| crystal | system | functional | remark | mean tilt of the tails from the surface normal [degrees] |
|---|---|---|---|---|
| β-Si₃N₄(0001) (6.0 OH/nm², 6.0 NH/nm²) | ordered monolayer of the silanetriol C7H10O3Si (O-H* + R-Si(OH)3 → O-Si(OH)2R* + H2O, R = benzyl), grafting density 4 molecules/nm², 2 per simulation cell | rev-vdW-DF2 | this kind of calculation missed its lab check; such tilts were far too large; the silanes aren't cross-linked | 29 |